At the r2SCAN level, monoclinic Sr3N2H4 (space group No. 12) shows a total magnetic moment per atom of 0.00 μB per atom.

At the r2SCAN level, the (001) surface of Y2BiO (space group P4/nmm) shows a work function of 2.46 eV.

At the r2SCAN level, orthorhombic Y2HfS5 (space group No. 55) shows a total magnetic moment per atom of 0.00 μB per atom.

At the r2SCAN level, cubic Co28Al (space group No. 217) shows a total magnetic moment per atom of 1.73 μB per atom.